DFT results

[RPBE//r2SCAN+rVV10] α-cristobalite SiO2(101) with 4.9 F per nm², etch step (*O)3SiF + F(g) → (*O)2SiF2 + *O• (F• breaking the Si-O back bond, from the Si side), 1.63 nm² cell (remark: r2SCAN+rVV10 missed its lab check on barriers; a barrierless path may exist; semilocal DFT tends to lower or remove radicals' barriers): activation barrier (from the adsorbed state) = 0.02 eV, transition-state energy (relative to the separated reactants) = -0.17 eV, reverse barrier = 0.73 eV, overall barrier (largest rise from any state to a later one) = 0.02 eV
[rev-vdW-DF2//r2SCAN+rVV10] (001)-(2×1) surface of Si, clean away from the reaction site, reaction Ge2H5* → GeH2* + GeH3* (decomposition of an adsorbed fragment; the group's GeH3 moves to a surface Si atom that is two bonds from its site, and its Ge atom bonds to a surface Si atom that is three or more bonds from its site) at the two atoms of one dimer (Si-Ge2H5 and Si-H), in-plane supercell area 2.36 nm² (remark: r2SCAN+rVV10 missed its lab check on barriers; other bonds change too; the path was followed in a higher electronic state; the surface rearranged as it relaxed): activation barrier (from the start of the path) = 1.17 eV, reverse barrier (from an intermediate) = 0.43 eV
[rev-vdW-DF2//r2SCAN+rVV10] β-Si3N4(0001) slab capped with 6.0 NH2/nm² and 6.0 NH/nm², etch step (*N)2(*NH)GeF + HCl(g) → (*N)2GeClF···*NH2 (HCl adding across the Ge-N back bond (to *NH); Ge in place of the reacting Si atom), A_cell = 1.50 nm² (remark: r2SCAN+rVV10 missed its lab check on barriers; a higher saddle may lie on the way; a proton is already shared or passed in the adsorbed state): activation barrier (from the adsorbed state) = 1.20 eV